We ran rev-vdW-DF2 on atomic H adsorbed on Ru(0001) precovered with 3.9 O per nm² (1.02 nm² cell) (remark: this method missed its lab check on clean surfaces) and found that its formation energy E_f with respect to gaseous H2 is -0.35 eV and its adsorption energy difference from the bare surface (positive if weaker) is 0.27 eV.
When Rh(C2H4)2Cp adsorbed on Rh(211) precovered with 15.7 H per nm² (1.78 nm² cell) is calculated with optB88-vdW//rev-vdW-DF2 (remark: the same calculation in rev-vdW-DF2 missed its lab check on clean surfaces), the formation energy (against Rh(C2H4)2Cp(g)) is -0.94 eV.
When a Ga vacancy near the interface of Al2O3 on GaN(0001) (6.1 Å into the GaN from interface 1, the Ga face, (0001), of GaN against Al2O3, at a site bonded to 4 N, Fermi level at the VBM of GaN, against α-Ga) is calculated with r²SCAN (remark: one site in one model; not checked against measurements), the E_form(q = 0) is 7.45 eV, the E_form(q = -1) is 8.42 eV, the E_form(q = -2) is 9.79 eV and the E_form(q = -3) is 11.53 eV.
When Co(CH3N(CH2)CH2CH2N(CH3)CH3)Cl2 fragment on the cobalt/Si-terminated CoSi(100) surface is calculated with r2SCAN+rVV10//rev-vdW-DF2 (remark: the same calculation in rev-vdW-DF2 missed its lab check; the slab's lower magnetic state isn't used), the reaction energy of formation from solid cobalt and the gases CH4, NH3, HCl and H2 is 2.53 eV.
We ran RPBE//rev-vdW-DF2 on SiH2OCH(CH2N(CH3)2)(CH3) adsorbed on Ni/Si-terminated NiSi(010) (axes b < a < c) (remark: the same calculation in rev-vdW-DF2 missed its lab check) and found that its formation energy w.r.t. CH4(g), NH3(g), H2O(g), SiH4(g) and H2(g) is 5.13 eV.
When oxygen interstitial (O_i) in amorphous In-Zn oxide with In:Zn = 1:3 (at a site where it rests at charge 0 as a peroxide ion, with O bonded to Zn at 2.07 Å, In at 2.28 Å, In at 2.41 Å, and O bonded to Zn at 2.05 Å, Zn at 2.10 Å, In at 2.22 Å, Fermi level at the conduction band minimum, against ½O2) is calculated with DD-PBE0 (remark: a learned potential made the glass; not checked against measurements, and a related check on crystals missed; one site in one model; includes a lasting rearrangement of the glass), the E_form, charge state 0 is 0.81 eV.
We ran r2SCAN+rVV10//rev-vdW-DF2 on CH2 on W(110) (remark: the same calculation in rev-vdW-DF2 missed its lab check) and found that its E_f (vs. CH4(g), H2(g)) is -0.04 eV.
When an O vacancy near the interface between amorphous Al2O3 and bixbyite In2O3(001), Al2O3 on top (0.0 Å into the bixbyite In2O3 from interface 1, at a site bonded to 1 Al + 2 In, Fermi level at the VBM of bixbyite In2O3, against O2 molecules) is calculated with HISS (remark: one site in one model; not converged with the cell's size; not checked against measurements), the E_form(q = +2) is -1.20 eV and the E_form(q = 0) is 4.63 eV.
We ran DD-PBE0 on interstitial O in amorphous In-Zn oxide (In:Zn = 1:2) (at a site where it rests at charge 0 as a peroxide ion, with O bonded to In at 2.23 Å, In at 2.32 Å, and O bonded to In at 2.19 Å, In at 2.29 Å, In at 2.41 Å, Fermi level at the conduction band minimum, against ½O2) (remark: a learned potential made the glass; not checked against measurements, and a related check on crystals missed; one site in one model) and found that its E_form, charge state 0 is 0.81 eV and its E_form, charge state -2 is -1.22 eV.
When F_O in a-In2O3 (at an O site originally bonded to In at 2.10 Å, In at 2.18 Å, In at 2.21 Å, In at 2.22 Å, Fermi level at the conduction band minimum, against ½F2 and ½O2) is calculated with HSE06 (relaxed in HSE06) (remark: a learned potential made the glass; not checked against measurements; one site in one model; includes a lasting rearrangement of the glass), the E_form, charge state -1 is 0.62 eV.
When CH2CCH adsorbed on Ru/Si-terminated CsCl-type RuSi(110) is calculated with RPBE//rev-vdW-DF2 (remark: the same calculation in rev-vdW-DF2 missed its lab check), the E_f (vs. CH4(g), H2(g)) is 4.88 eV.
When cyclo[CCHCH(O)CHCH] adsorbed on Ir(211) is calculated with r2SCAN+rVV10//rev-vdW-DF2 (remark: the same calculation in rev-vdW-DF2 missed its lab check), the formation energy E_f with respect to gaseous H2O, CH4 and H2 is 5.55 eV.